hybrid DFT (HSE06) predicts that AuCu3Al2(001) (I41/amd, No. 141) (5.7 Å thick) has a computed energy gap of 0.00 eV.